Computed values

* In₂Ga₃AlP₆ (P1, triclinic), neutral In monovacancy (site 1 of 2), 24-atom supercell: DFT (PBE) mean outward shift of the defect site's first shell of neighbours -0.091 Å, largest shift of a host atom 0.171 Å